Computed values

amorphous Ga-Zn mixed oxide with a molar Ga-to-Zn ratio of 1:2, Zn atom (bonded to 3 O; to 4 O without the defect; 1.85 Å from the defect) at an O vacancy with one H 3.9 Å away (charge -1; as H on metal; the missing O was bonded to 1 Ga and 3 Zn; the metals nearest to the vacant site are Zn at 1.5 Å, Zn at 1.6 Å, Zn at 1.8 Å, Zn at 2.0 Å and Zn at 3.3 Å)
functional: HSE06 on r2SCAN geometries
remark: such values missed their lab check; a learned potential made the glass; metals trap two of the electrons, and in HSE06 such forms are almost never as stable as charge +1; the sign means little, as η is near 1
quadrupole coupling C_Q of ⁶⁷Zn: -20.8 MHz